r²SCAN molecular dynamics run on chlorinated monoclinic HfO2(-111), with 2.3 terminal Cl and 6.9 bridging Cl per nm², recoil ejection of HfCl from the surface, kick along the outward normal to the group HfCl as a whole with ligands that it shared with its neighbours, which has 6 Hf-O, 1 Hf-Cl and 1 Cl-Hf bonds to the surface and whose Hf lies 2.88 Å below the highest atom, 1.31 nm² cell at 0 K, one trajectory after a recoil of 15.58 eV, the departing fragment being the kicked atoms with any ligands that hung on them, less any that have broken away (remark: may be off, as the trajectory didn't conserve energy well) finished: force pulling the departing fragment back (at 15.01 fs) = 4.90 eV/Å, force pulling the departing fragment back (at 30.64 fs) = 5.03 eV/Å, force pulling the departing fragment back (at 47.69 fs) = 4.40 eV/Å, force pulling the departing fragment back (at 65.69 fs) = 2.81 eV/Å, force pulling the departing fragment back (at 86.69 fs) = 2.67 eV/Å, force pulling the departing fragment back (at 107.69 fs) = 2.97 eV/Å
r²SCAN molecular dynamics run on initially bare W(110), then modified (added H: 1.2 per nm²), recoil ejection of WH from the surface, kick along the outward normal to the group WH as a whole with ligands that it shared with its neighbours, which has 10 W-W and 2 H-W bonds to the surface and whose W lies 1.10 Å below the highest atom, 0.85 nm² cell at 0 K, one trajectory after a recoil of 10.74 eV, the departing fragment being the kicked atoms with any ligands that hung on them, less any that have broken away finished: force pulling the departing fragment back (at 16.19 fs) = 3.42 eV/Å, force pulling the departing fragment back (at 33.79 fs) = 3.56 eV/Å, force pulling the departing fragment back (at 51.39 fs) = 3.46 eV/Å, force pulling the departing fragment back (at 73.39 fs) = 3.51 eV/Å, force pulling the departing fragment back (at 99.39 fs) = 2.01 eV/Å, force pulling the departing fragment back (at 131.92 fs) = 1.25 eV/Å
r²SCAN molecular dynamics run on (100) face of silicon, 2×1 reconstructed and covered with one hydrogen per dimer atom, after 5.1 hydrogen atoms per square nanometer are swapped for iodine, recoil ejection of SiI from the surface, kick along the outward normal to the group SiI as a whole, which has 3 Si-Si bonds to the surface and whose Si lies 2.35 Å below the highest atom, 1.18 nm² cell at 0 K, one trajectory after a recoil of 28.13 eV, the departing fragment being the kicked atoms with any ligands that hung on them, less any that have broken away finished: force pulling the departing fragment back (at 8.91 fs) = 3.22 eV/Å, force pulling the departing fragment back (at 18.1 fs) = 4.44 eV/Å, force pulling the departing fragment back (at 27.41 fs) = 3.26 eV/Å, force pulling the departing fragment back (at 36.87 fs) = 2.01 eV/Å, force pulling the departing fragment back (at 46.49 fs) = 1.63 eV/Å, force pulling the departing fragment back (at 56.3 fs) = 1.57 eV/Å